| Formula | Symmetry | Method | Result |
|---|---|---|---|
| Nb2CaF11 | #72 | DFT (r2SCAN) | ⟨q_Bader⟩(Ca) 1.74 e; ⟨q_Bader⟩(Nb) 2.99 e; ⟨q_Bader⟩(F) -0.70 e |
| Hf9InAl2 | P4/mmm | DFT (r2SCAN) | ⟨q_Bader⟩(Hf) 0.35 e; ⟨q_Bader⟩(In) -1.29 e; ⟨q_Bader⟩(Al) -0.93 e |
| C15H13ClN2O2S | P-1 | r²SCAN+rVV10 | ⟨q_Bader⟩(C) 0.23 e; ⟨q_Bader⟩(H) 0.14 e; ⟨q_Bader⟩(O) -1.18 e; ⟨q_Bader⟩(N) -1.32 e; ⟨q_Bader⟩(S) -0.01 e; ⟨q_Bader⟩(Cl) -0.22 e |
| ZnAgIrLa2 | #11 | DFT (r2SCAN) | ⟨q_Bader⟩(La) 1.36 e; ⟨q_Bader⟩(Ir) -1.56 e; ⟨q_Bader⟩(Ag) -1.06 e; ⟨q_Bader⟩(Zn) -0.09 e |
| Rb4P3 | #63 | r²SCAN+rVV10 | ⟨q_Bader⟩(Rb) 0.73 e; ⟨q_Bader⟩(P) -0.97 e |
| Cu2PdZr2 | #127 | DFT (r2SCAN) | ⟨q_Bader⟩(Zr) 1.61 e; ⟨q_Bader⟩(Pd) -1.08 e; ⟨q_Bader⟩(Cu) -1.07 e |
| Zr4AmLa3O14 | #166 | DFT (r2SCAN) | ⟨q_Bader⟩(La) 2.17 e; ⟨q_Bader⟩(Am) 2.11 e; ⟨q_Bader⟩(Zr) 2.68 e; ⟨q_Bader⟩(O) -1.38 e |
| C12H15Cl2O4P | #4 | r²SCAN+rVV10 | ⟨q_Bader⟩(C) 0.08 e; ⟨q_Bader⟩(H) 0.09 e; ⟨q_Bader⟩(P) 3.58 e; ⟨q_Bader⟩(O) -1.36 e; ⟨q_Bader⟩(Cl) -0.23 e |
| Ir4HfY3 | #123 | DFT (r2SCAN) | ⟨q_Bader⟩(Y) 1.69 e; ⟨q_Bader⟩(Hf) 1.83 e; ⟨q_Bader⟩(Ir) -1.72 e |
| Ba2La2CoW2O12 | R-3m | r²SCAN+U | ⟨q_Bader⟩(Ba) 1.63 e; ⟨q_Bader⟩(La) 2.21 e; ⟨q_Bader⟩(Co) 1.44 e; ⟨q_Bader⟩(W) 3.15 e; ⟨q_Bader⟩(O) -1.29 e |
| Cr3W | #123 | DFT (r2SCAN) | ⟨q_Bader⟩(W) -0.60 e; ⟨q_Bader⟩(Cr) 0.20 e |
| MgPtZn | P-62m | DFT (r2SCAN) | ⟨q_Bader⟩(Mg) 1.61 e; ⟨q_Bader⟩(Pt) -1.90 e; ⟨q_Bader⟩(Zn) 0.28 e |
| Ba2O2F2 | #12 | DFT (r2SCAN) | ⟨q_Bader⟩(Ba) 1.65 e; ⟨q_Bader⟩(O) -0.79 e; ⟨q_Bader⟩(F) -0.86 e |
| PuU2Ba3O9 | #12 | r²SCAN+U | ⟨q_Bader⟩(Ba) 1.58 e; ⟨q_Bader⟩(U) 2.63 e; ⟨q_Bader⟩(Pu) 2.08 e; ⟨q_Bader⟩(O) -1.34 e |
| TcCuCa2O6 | #14 | r²SCAN+U | ⟨q_Bader⟩(Ca) 1.61 e; ⟨q_Bader⟩(Cu) 1.21 e; ⟨q_Bader⟩(Tc) 2.52 e; ⟨q_Bader⟩(O) -1.16 e |
| SnKRbSe2S | #2 | r²SCAN+rVV10 | ⟨q_Bader⟩(Rb) 0.82 e; ⟨q_Bader⟩(K) 0.82 e; ⟨q_Bader⟩(Sn) 1.39 e; ⟨q_Bader⟩(Se) -1.01 e; ⟨q_Bader⟩(S) -1.00 e |